| Crystal | Symmetry | System | Method | Remark | Result |
|---|---|---|---|---|---|
| amorphous form of Ga2O3 | - | O atom (bonded to 3 Ga; 3.88 Å from the defect) at an O vacancy holding two H (charge +2; as one H on metal and a hydroxyl; the missing O was bonded to 3 Ga; nearest metals Ga at 1.8 Å, Ga at 1.9 Å, Ga at 2.4 Å, Ga at 3.1 Å and Ga at 3.5 Å) | HSE06 on r2SCAN geometries | such values missed their lab check; a learned potential made the glass | ¹⁷O NMR quadrupolar coupling parameter C_Q 6.48 MHz |
| low-density non-crystalline InGaZnO4 (mass density 5.53 g/cm³) | - | Ga atom (bonded to 4 O; 3.72 Å from the defect) at interstitial H (charge -1; as H on metal; nearest metals In at 1.9 Å, In at 2.0 Å, Zn at 2.2 Å, Ga at 3.2 Å and Zn at 3.3 Å) | LAK on r2SCAN geometries | such values missed their lab check; a learned potential made the glass; usually not the lowest form at this charge | ⁷¹Ga quadrupole coupling C_Q (eQV_zz/h) -20.6 MHz |
| a free-standing (110) film of 8 cation layers cut from polar orthorhombic (Pca21) Hf0.5Zr0.5O2 | - | polar axis c, Hf and Zr in alternate planes, with 3 × (O added as a peroxide) on each face per 37 Å² cell | r2SCAN+rVV10 | not checked against measurements | effective coordination number CN_eff for cation plane 7, starting from the termination with the higher vacuum level 6.7; effective coordination number CN_eff for cation plane 8, starting from the termination with the higher vacuum level 6.9 |
| CuNbTe2 | P21/m | r2SCAN structure, axes b < a < c | r2SCAN + Boltzmann transport with a constant mean free path | this method missed its lab check; the bands' parts of the mean Hall coefficient nearly cancel, so unequal scattering could change even its sign; so anisotropic that a polycrystal's value can lie far from the mean | low-field ordinary Hall constant at 295 K, averaged over field directions (positive if hole-like) 2.50 ×10⁻¹⁰ m³/C |
| gas-phase DEA channel CHF2CH2 + e⁻ → CHF2⁻ + CH2 | - | parent molecule: 2,2-difluoroethyl radical | B2GP-PLYP-D3(BJ)//ωB97X-D3(BJ) | not checked against measurements | 0 K thermochemical limit for the reaction 3.71 eV |
| a free-standing (-111) film of 6 cation layers cut from monoclinic (P21/c) HfO2 | - | 2×1 cell, bare | LDA on r2SCAN+rVV10 geometries | not checked against measurements | surface energy per unit area (mean of both faces) 1.40 J/m²; excess energy over the monoclinic bulk crystal (space group P21/c) 316.3 meV per cation; magnitude of the vacuum-level offset between the two faces 0.00 eV |
| monoclinic ZrO2 | No. 14 | Ba_Zr | r2SCAN with HSE06 band edges | a charge may not be stable; the carriers may be the host's own; the host's gap may be too narrow; the carriers probably lie mostly on the host's atoms | (2+/+) thermodynamic transition level above the valence band edge 0.16 eV; (2+/+) thermodynamic transition level below the conduction band edge 5.04 eV |
| A15 V3Al | - | - | rev-vdW-DF2 | has imaginary modes; only collinear orders in a small cell were searched | net magnetic moment per f.u. 0.74 Bohr magnetons; maximum local moment m_max 0.23 Bohr magnetons |
| gas-phase dissociative electron attachment e⁻ + Ti(NEtMe)4 → Ti(NEtMe)3⁻ + NEtMe | - | - | PBE0-D3(BJ)//ωB97X-D3(BJ) | not checked against measurements | 0 K thermochemical limit for the reaction 3.05 eV |
| methylated amorphous SiO2 (a model of SiOCH), with 2.8 Si-CH3 and 1.4 OH per nm² | - | reaction O-H* + Ru(C6H6)(chd) → O-Ru(chd)(C6H6·H)* (Ru(C6H6)(chd) = (benzene)(1,3-cyclohexadiene)ruthenium), 1.45 nm² cell | r2SCAN+rVV10 | one patch of a glass that a learned potential made; the slab may have a lower form | newly formed H-C bond length in the product 1.09 Å; newly formed Ru-O bond length in the product 2.10 Å |
| Ru | No. 194 | random distribution of interstitial hydrogen, 6.2 per 100 lattice sites | PBEsol | - | shortest H–H distance 2.20 Å; shortest H–Ru distance 1.90 Å; shortest Ru–Ru distance 2.57 Å |
| α-GaN | - | V_N-P_N pair, charge 0, spin 1/2, about Cs symmetry, nucleus: Ga with 4 N at 1.94 to 1.96 Å, 5.57 Å from the atom with the most spin, mean of 2 alike | r2SCAN on HSE06 geometries | the isotropic part lacks core polarization; in a test radical the isotropic part was over 25% off the all-electron value | ⁶⁹Ga isotropic hyperfine coupling 42.0 MHz; Ga-69 dipolar hyperfine constant A_dip (A∥ = A_iso + 2A_dip) 1.83 MHz |
| ring-opening step cyclo[C(CHC)CHCHCHCH]* -> CHCHCHC(CH)CHC* on the Rh(111) surface | - | - | r2SCAN+rVV10//rev-vdW-DF2 | not checked against measurements; the slab's lower magnetic state isn't used | energy of reaction with all species adsorbed separately 0.51 eV |
| gas-phase dissociative ionization e⁻ + ZnEtF → ZnEt + F⁺ + 2 e⁻ | - | - | PBE0-D3(BJ)//ωB97X-D3(BJ) | not checked against measurements | 0 K thermochemical limit for the reaction 22.74 eV |
| bare Co(0001) | - | MoCl5 adsorbed on a full inhibitor layer of acetylacetone (enol) (bound by Hacac → C5H7O2* + ½ H2; 2.7 per nm²), 1.47 nm² cell | rev-vdW-DF2//r2SCAN+rVV10 | not checked against measurements; the adsorbed precursor is ionized, so this holds only at about one per cell; the inhibitors move aside, over an unknown barrier | molecular adsorption energy (negative if bound) -1.18 eV |
| aqueous-phase reaction of the [B(OH)3-F]⁻ anion with water to break the B-F bond | - | 3 further explicit waters, in pure water, dissociative path | ωB97M-V/SMD//B3LYP-D4 | this method missed its lab check | gas-phase electronic contribution to ΔG‡ at 25 °C -93.3 kJ mol⁻¹; continuum solvation correction ΔΔG_solv to the free-energy barrier at 25 °C 81.5 kJ mol⁻¹; zero-point energy contribution to the Gibbs free energy of activation at 25 °C 10.0 kJ mol⁻¹; thermal enthalpy term ΔH‡_therm of the Gibbs energy of activation at 25 °C -2.4 kJ mol⁻¹; −TΔS‡ at 25 °C 45.6 kJ mol⁻¹ |
| adsorbate-free Si(001)-(2x1) | - | band of the rock of AsH2 bonded to Si (one mode per cell) at the reacting site after the step AsH3(g) → AsH2* + H* (at the two atoms of one dimer (bare Si and bare Ge)), 2.4 nm² cell | rev-vdW-DF2 | the product may have lower forms | ω_harm 610 cm-1 |
| layered hexagonal GaN (constrained planar) with 33.3% of the cations replaced by Sc in complete columns along the c axis | - | stress-free, Ga32Sc16N48 cell | r2SCAN | - | a lattice parameter 3.457 Å; unit-cell dimension along the c axis 4.554 Å |
| isolated neutral N–Rb diatomic system | - | lowest electronic state found, head-on collision, by centre-of-mass energy | scalar-relativistic Hartree-Fock | not checked against measurements | r_min(E = 1 eV) 2.189 Å; r_min(E = 3 eV) 1.864 Å; r_min(E = 10 eV) 1.390 Å; r_min(E = 30 eV) 1.094 Å; r_min(E = 100 eV) 0.846 Å; r_min(E = 300 eV) 0.624 Å |
| gaseous VBr3 | - | name: vanadium tribromide | ωB97X-D3(BJ) | - | harmonic wavenumber of normal mode 1 of 6 in order of increasing frequency 56 cm-1; harmonic wavenumber of normal mode 2 of 6 in order of increasing frequency 61 cm-1; harmonic wavenumber of normal mode 3 of 6 in order of increasing frequency 74 cm-1; harmonic wavenumber of normal mode 4 of 6 in order of increasing frequency 221 cm-1; harmonic wavenumber of normal mode 5 of 6 in order of increasing frequency 367 cm-1; harmonic wavenumber of normal mode 6 of 6 in order of increasing frequency 410 cm-1 |
| the reaction NH3* + O* → NH2* + OH* on Si-terminated C54-TiSi2(111) | - | - | rev-vdW-DF2 | - | breaking N-H bond distance at the TS 1.46 Å; dTS(H-O), forming bond 1.15 Å; absolute value of the transition-state imaginary frequency, frozen slab 603 cm-1; total net Bader charge of the adsorbed species in the TS geometry -1.53 e; zero-point energy contribution to the forward activation barrier -0.13 eV |
| HfBr4 on an a-Al2O3 surface with an OH density of 7.2 nm⁻² | - | coverage 0.90 per nm², intact | r2SCAN+rVV10 | not checked against measurements; one small patch, and a learned potential made the glass; the surface is metastable, as it has a lower form; a bond of the surface opens | electronic adsorption energy ΔE_ads, exothermic negative -2.47 eV |
| clean copper (111) surface | - | ordered monolayer of the thiol C12H26S (R-SH → RS* + ½ H2, R = dodecyl) | optB88-vdW on rev-vdW-DF2 geometries | not checked against measurements; without the metal adatoms that real thiolates bind; a small difference, which magnifies errors | ΔE per added molecule (3.64 → 4.55 molecules/nm², ΔE < 0 favorable) -2.4 eV; ΔE per added molecule (4.55 → 5.21 molecules/nm², ΔE < 0 favorable) -2.4 eV |
| wurtzite AlN with 25% Ca and 25% Si on the cation sublattice | - | stress-free, one quasi-random Al24Ca12Si12N48 cell | HSE06 | the same calculation in r2SCAN+rVV10 missed its lab check | ε∞,⊥ 4.42; optical dielectric constant along the c-axis 4.48 |
| N_O defect in a-In-Ga-Zn-O with a cation ratio of In:Ga:Zn = 2:1:1 | - | charge +1, as N bonded to an O, with O bonded to Ga at 1.93 Å, In at 2.50 Å, In at 2.51 Å, and N bonded to Ga at 1.96 Å, In at 2.11 Å, In at 2.13 Å | r2SCAN | a learned potential made the glass; the holes would rather be in the valence band | O-N bond length 1.537 Å; highest harmonic wavenumber of the defect with the host atoms frozen 752 cm-1; AIM charge q(O) of that atom -0.92 e; AIM charge q(N) of that atom -0.87 e |
| non-crystalline In-Ga oxide of metal composition In:Ga = 2:1 | - | O atom (bonded to 4 In; 3.52 Å from the defect) at interstitial H (charge -1; as a hydroxyl; nearest metals In at 2.5 Å, Ga at 2.5 Å, In at 2.6 Å, In at 2.6 Å and In at 2.9 Å) | LAK on r2SCAN geometries | such values missed their lab check; a learned potential made the glass; it may ionize in a larger cell; metals trap two of the electrons, and in HSE06 such forms are almost never as stable as charge +1; includes a lasting rearrangement of the glass | ¹⁷O NMR quadrupolar coupling parameter C_Q 2.91 MHz |
| Mo | No. 229 | In_Mo at the unstable stacking fault along the 1/2[11-1] slip path on (112) | RPBE on r2SCAN geometries | not checked against measurements | ΔE_seg (site adjacent to the fault plane, nearest position, negative = segregation favored) -0.734 eV |
| Si3N4 on the polar faces of Al0.25Ga0.75N | - | N atom (bonded to 2 Si at 1.73 to 1.78 Å and 1 Ga at 2.01 Å; 2.7 Å from the defect's centre; 1.4 Å into the amorphous Si3N4 from the interface at the metal face (0001) of Al0.25Ga0.75N) at interstitial H (charge -1; 0.9 Å into the amorphous Si3N4 from the interface at the metal face (0001) of Al0.25Ga0.75N) in a stack | HSE06 ΔSCF | atoms' shifts narrowly missed their lab check; one small model of the interface; a bond of the stack has broken; includes this model's interface dipole | N 1s CLS vs. the mean BE in the defect-free Al0.25Ga0.75N interior -0.49 eV |
| gaseous SnCl2(NH3)⁺ | - | doublet, cation of: amminedichlorotin | ωB97X-D3(BJ) | - | Sn partial atomic charge (Hirshfeld) 0.69 e; Hirshfeld charge q(Cl) per atom -0.07 e; ammine ligand charge (Hirshfeld) 0.44 e; Sn Hirshfeld spin population 0.59; Hirshfeld ρs per Cl atom 0.17; integrated Hirshfeld spin density on the NH₃ ligand 0.07 |
| adsorbate-free Si(001)-(2×1) | - | reaction NH3(g) → NH2* + H* (dissociative adsorption; NH2 goes to the Si atom and H to the Ge atom) at neighbouring atoms of two dimers in one row (bare Si and bare Ge), 2.36 nm² cell | r2SCAN+rVV10 | - | transition-state interatomic distance of the N–Si bond made in the reaction 1.82 Å; transition-state interatomic distance of the H–Ge bond made in the reaction 1.74 Å; TS bond length of the N–H bond that is cleaved 1.58 Å; lower bound on the imaginary frequency of the transition state 1065 cm-1 |
| the gas-phase reaction Hf(MeCp)2(CH3)2 + SiH3NHSiH3 → Hf(N(SiH3)2)(MeCp)(CH3)2 + MeCpH | - | second reactant: a molecular model of an imide bridge; surface modeled: silicon nitride; MeCpH: 1-methylcyclopentadiene | ωB97X-D3(BJ) | - | entropy of activation at 298 K and 1 bar (singlet pathway, from separated reactants) -208.6 J/(mol K); zero-point energy correction to the activation enthalpy from separated reactants (singlet pathway) -7.2 kJ mol⁻¹ |
| polar orthorhombic (Pca21) ZrO2 with Lu on 6.25% of the cation sites and Ta on 6.25% of the cation sites | - | stress-free, one quasi-random Zr28Lu2Ta2O64 cell, single domain, axis 1 the long one and 3 along the polarization as counted from fluorite | r2SCAN+rVV10 | not checked against measurements | d33 piezoelectric coefficient -2.6 pm/V; d31 piezoelectric coefficient -2.8 pm/V; d32 piezoelectric coefficient -2.9 pm/V; d15 piezoelectric coefficient -2.8 pm/V; d24 piezoelectric coefficient 8.6 pm/V; effective piezoelectric coefficient d33,f of a clamped film along c -4.42 pm/V |